DFT results

tantalum pentoxide (space group Pnma) | r2SCAN | net moment 0.00 μB per atom
MgNi2Sn (space group Fm-3m), (110) surface | RPBE | adsorption energy of C by RPBE 2.34 eV | adsorption energy of CH3 by RPBE 1.05 eV | adsorption energy of C less that of CH3 by RPBE 1.29 eV
CaIn(OH)S<sub>2</sub> (space group R-3m) | HSE06+D3 | net moment 0.00 μB per atom
Al<sub>3</sub>SbTe<sub>3</sub> (space group Pmn2<sub>1</sub>) | r2SCAN+rVV10 | energy of formation -0.40 eV per atom